First-principles data

Q: What does r²SCAN+rVV10//rev-vdW-DF2 give for the reaction CH3C(C)CCH2* + O* → CH3C(C)CCH* + OH* on Ru(0001) (remark: the same calculation in rev-vdW-DF2 missed its lab check)?
A: The activation energy relative to the separately adsorbed reactants is 1.54 eV.

Q: What does optB88-vdW//rev-vdW-DF2 give for the reaction Mo(acac)3* + O* → Mo(acac)2* + CH3C(O)2CHC(CH3)O* on Mo(110) (acac: acetylacetonate) (remark: the same calculation in rev-vdW-DF2 missed its lab check; a much lower path may exist; only an estimate, as no saddle converged)?
A: The activation energy relative to the separately adsorbed reactants is 1.90 eV.